First-principles data

Crystal & Space group & Method & Spin Hall conductivity (HSE06) [ħ/e S/cm] & Unconventional spin Hall conductivity (HSE06, spin polarisation along the spin flow) [ħ/e S/cm] \\
\hline
PbYH$_{2}$ & P6$_{3}$/mmc & HSE06, intrinsic part, bands filled at 300 K & 13 & 242 \\
TaAs & I4$_{1}$md & HSE06, intrinsic part, bands filled at 300 K & -421 & 136 \\
ZnPt$_{3}$MgLi & P3m1 & HSE06, intrinsic part, bands filled at 300 K & 183 & 42 \\
Ir3ZnAl2 & P4/mmm & HSE06, intrinsic part, bands filled at 300 K & 76 & 38 \\
AuPd$_{2}$H$_{2}$ & I4/mmm & HSE06, intrinsic part, bands filled at 300 K & 195 & 23 \\
Pt$_{3}$YH & Pm$\bar{3}$m & HSE06, intrinsic part, bands filled at 300 K & -86 & 0 \\
ZnCu$_{2}$Pt$_{2}$ & I4/mmm & HSE06, intrinsic part, bands filled at 300 K & 476 & 101 \\
LiPt3BeZn & P4mm & HSE06, intrinsic part, bands filled at 300 K & 238 & 7 \\